Computed values

TaO(OH)2-OTaO(OH)2 + 2 HF reaction (aqueous, Ta-O cleavage, Ta2O5 cluster model), 1 M pre-complexed etchant, +3 explicit H2O, new metal-ligand bond forms first by ωB97M-V/SMD//B3LYP-D4 (remark: this method missed its lab check; includes the metal's uptake of water; the metal may hold too few waters; forms with a further bridge, which can be much lower, were left out) → electronic energy of TS1 (Ta–F bond formation and H transfer) relative to the separated reactants -155.0 kJ/mol, Eel(TS2) − Eel(separated reactants) for Ta-F bond formation and H transfer -167.0 kJ/mol, electronic energy ΔE of intermediate 2 measured from the isolated reactants, with the bond retained and a new non-aqua ligand on the metal -251.6 kJ/mol
aqueous cleavage of the Ge-Ge bond of Ge(OGeH3)2(GeH3)-GeH3 (a cluster model of germanium under its native oxide) by F⁻, microsolvated by 3 additional H2O, c(etchant) = 1 mol/L, direct path without an adduct by ωB97M-V/SMD//B3LYP-D4 (remark: this method missed its lab check; no saddle was found, so a constrained structure stands in for it) → electronic energy of the first transition state relative to the separated reactants (Ge-F forms and Ge-Ge breaks) 36.0 kJ/mol, Eel(TS2, Ge–O forming) − Eel(separated reactants) 41.0 kJ/mol
water attack that cleaves the Ge–N bond of the oxidized germanium nitride surface model GeF3-NHGe(OH)3 in an aqueous medium, model with 3 extra explicit waters, reacting associatively in pure water by ωB97M-V/SMD//B3LYP-D4 (remark: this method missed its lab check; no saddle was found, so a constrained structure stands in for it) → electronic energy ΔE of the first TS (formation of the germanium-oxygen bond) with the isolated reactants as zero -38.8 kJ/mol
Si-H bond cleavage in Si(OSiH3)(SiH3)2-H (cluster model of Si native oxide) by aqueous NH2O⁻, 3 additional explicit H₂O, etchant at 1 mol L⁻¹, associative reaction path by ωB97M-V/SMD//B3LYP-D4 (remark: this method missed its lab check) → electronic energy of TS1 (Si–O bond formation and H transfer) relative to the separated reactants -41.0 kJ/mol, relative electronic energy of the adduct intermediate (separated reactants set to zero) -87.3 kJ/mol, relative electronic energy of TS2 (Si–H scission with H transfer, separated reactants = 0) -4.8 kJ/mol, ΔE_elec of the product complex vs. separated reactants -128.1 kJ/mol
aqueous reaction SiF3-CH3 + H2O (Si–C cleavage, low-k organosilicate cluster model), 1 extra explicit H2O, pure water, associative mechanism by ωB97M-V/SMD//B3LYP-D4 (remark: this method missed its lab check; a structure keeps a stray imaginary mode) → electronic energy ΔE of the first TS (formation of the silicon-oxygen bond) with the isolated reactants as zero -11.2 kJ/mol
the aqueous cleavage of the Si-N bond of SiF3-N(SiH3)2 (a cluster model of silicon nitride) by OH⁻, 2 further explicit waters, etchant at 1 mol/L, associative path by ωB97M-V/SMD//B3LYP-D4 (remark: this method missed its lab check; no saddle was found, so a constrained structure stands in for it) → electronic energy of TS1 (Si–O bond formation and H transfer) relative to the separated reactants -24.6 kJ/mol
rupture of the Si–N linkage upon HF2⁻ attack on Si(NHSiH3)(OH)2–NHSiH3 (a molecular model of silicon nitride) in aqueous media, 3 additional explicit H₂O, etchant at 1 mol L⁻¹, associative reaction path by ωB97M-V/SMD//B3LYP-D4 (remark: this method missed its lab check) → electronic energy ΔE of the first TS (formation of the silicon-fluorine bond) with the isolated reactants as zero -20.1 kJ/mol, electronic energy of INT1 (adduct) relative to the isolated reactants -52.1 kJ/mol, relative electronic energy of TS2 (2 H transfers, separated reactants as zero) -23.6 kJ/mol, electronic energy change on forming the second intermediate (an adduct) from the isolated reactants -81.2 kJ/mol, electronic energy change from the isolated reactants to intermediate 3 (adduct) -83.6 kJ/mol
peroxyacetic acid/HF oxidation of the Ge-Ge bond in GeH(GeH3)(OH)-GeH3, a cluster model of germanium, in water, stepwise oxidation by 1 molar preassociated etchant with 3 added explicit waters by ωB97M-V/SMD//B3LYP-D4 (remark: this method missed its lab check; the vibrations don't confirm a saddle) → electronic energy of TS1 (Ge–O bond formation and H transfer) relative to the separated reactants -13.7 kJ/mol
reaction in which H2O2 in water oxidizes the germanium–silicon bond of the SiGe model cluster Ge(SiH3)(OH)2-SiH3, stepwise oxidation mechanism, 6 additional explicit waters, etchant concentration 1 mol/L by ωB97M-V/SMD//B3LYP-D4 (remark: this method missed its lab check) → electronic energy change from the isolated reactants to the first TS (silicon–oxygen bond formation and 2 hydrogen transfers) 19.0 kJ/mol, electronic energy of the first intermediate relative to the separated reactants (with the bond whole) 18.1 kJ/mol, TS2 electronic energy (H transfer, vs. free reactants) 18.8 kJ/mol, electronic energy of the second intermediate relative to the separated reactants (with the bond whole) -26.5 kJ/mol, electronic energy of the third intermediate relative to the separated reactants (with the bond broken and nothing in its place) -37.8 kJ/mol
solution-phase oxidation by ClO⁻ of the Si–Si linkage in SiH(SiH3)F–SiH3 (a cluster mimicking silicon, with water as solvent), stepwise oxidation mechanism, 3 additional explicit waters, etchant concentration 1 mol/L by ωB97M-V/SMD//B3LYP-D4 (remark: this method missed its lab check; no saddle was found, so a constrained structure stands in for it) → electronic energy ΔE of the first TS (formation of the silicon-oxygen bond) with the isolated reactants as zero -33.4 kJ/mol